## amorphous HfO2 surface with an OH density of 6.7 nm⁻², full inhibitor layer of benzotriazole (bound by benzotriazole + OH* → C6H4N3* + H2O), surface cell area 1.19 nm², 4.2 molecules nm⁻²
HSE06-D3(BJ)//r²SCAN+rVV10 results
remark: r2SCAN+rVV10 missed its lab check on layers' densities and losses; one patch of a glass that a learned potential made
total reaction energy of the layer divided by its number of molecules: -0.52 eV
reaction energy of putting back the most weakly held molecule: -0.19 eV

## clean molybdenum (110) surface, full inhibitor layer of diethyl sulfide (bound by Et2S → C2H5S* + C2H5*), surface cell area 1.54 nm², 2.6 molecules nm⁻²
RPBE//r²SCAN+rVV10 results
remark: r2SCAN+rVV10 missed its lab check on layers' densities and losses
total reaction energy of the layer divided by its number of molecules: -1.60 eV
reaction energy of putting back the most weakly held molecule: -1.07 eV